Computed values

r²SCAN+rVV10 predicts that Cd₃BeSe₄ [#121] has a G-modulus of 21 GPa and a modulus of elasticity of 56 GPa. r²SCAN predicts that the (101) surface of Sr₃Al₂O₆ (tristrontium aluminate) [#1] has a surface energy of 1.03 J/m^2. r²SCAN predicts that the (210) surface of Ti6PtSb [Pm-3] has a work function φ of 3.90 eV. r²SCAN predicts that SmNiZn₂ [#63] has a formation energy from the elements of -0.42 eV atom⁻¹. r²SCAN gives Ir₃Zn₈ [#12] a cell volume per atom of 13.6 A^3/atom. r²SCAN predicts that the (211) surface of In2GeSe [I-42d] has a surface energy of 0.54 J/m^2. HSE predicts that Hg₈Cd₇RhO₁₆ [#12] has a formation energy from the elements of -0.66 eV atom⁻¹. r²SCAN+rVV10 predicts that CsTaI₆ [#15] has a cell volume per atom of 40.5 A^3/atom. r²SCAN0 predicts that Ca₈Pt₇SnF₄₈ [#148] has a cell volume per atom of 15.1 A^3/atom. r²SCAN gives ScZr₃Sb₂(110) [#99] a surface energy of 1.39 J/m^2. r²SCAN gives ThNb₂O₇ [#63] a bulk modulus B0 of 190 GPa. HSE gives BaAl₄O₇ [#62] a calculated minimum vertical gap between the valence and conduction bands of 6.13 eV and a bandgap calculated with spin–orbit coupling (SOC) of 6.03 eV.